We ran hybrid DFT (HSE06) on a substitutional Cd dopant in cubic diamond (C) (defect charge +1, spin magnetic moment 3 μB) (remark: its small supercell probably lowers the symmetry; from a small supercell, whose images affect the defect strongly) and found that its separation between the cadmium atom and each of its 4 nearest carbon atoms is 1.91 Å and its Cd–C stretching force constant for the 4 nearest C neighbors is 25.1 eV/Å².

When a Cd-for-Si substitution in zinc blende SiC (q = -2) is calculated with DFT (PBEsol) (remark: from a small supercell, whose images affect the defect strongly), the separation between the cadmium atom and each of its 4 nearest carbon atoms is 2.14 Å and the Cd–C stretching force constant for the 4 nearest C neighbors is 9.0 eV/Å².